First-principles data

formula; theory; remark; energy relative to the P63/mmc phase [meV atom⁻¹]
cubic boron nitride; vdW-DF-cx; doubtful: it includes the strain energy of another functional's geometry; -44.12